Computed values

We ran DFT (r2SCAN) on CrIr5 in Cmmm and found that its spin polarisation near the Fermi level is 22.97 %.

When Pt$_{2}$PdFe in P4/mmm (uniaxially strained by -0.75% along [110]) is calculated with hybrid DFT (HSE06) (remark: doubtful), the spin polarisation near the Fermi level is -32.05 %.